Simulation summary

Crystal & Space group & Method & net magnetization [Bohr magnetons per atom] \\
\hline
CrNiRh2 & I4/mmm & r²SCAN & 0.0 \\
PdPt & I4_1/amd & r²SCAN & 0.5 \\
TiNb2Sn & P4_2/mmc & r²SCAN & 0.3 \\
RbTiF4 & Cmcm & r²SCAN+U & 0.0 \\